Computed values

Task: estimate the PET-OMat-S (machine-learned potential) result for Ta2TeSe2 (Pm) (remark: doubtful: the cells may differ in a second way, such as a distortion that only some of them made, so their differences needn't come from the stated change).
Answer: mixing enthalpy with respect to P21/m Ta2Se3 and P21/m Ta2Te3 15.03 meV per atom